formula; space group; method; remark; result
ordered Ge0.25Si0.75O2; P321; PBE; doubtful: it includes the strain energy of another functional's geometry; formation energy per atom -2.46 eV/atom
hexagonal InGaO3; P63/mmc; RPBE; -; electron effective mass m* 0.20 m_e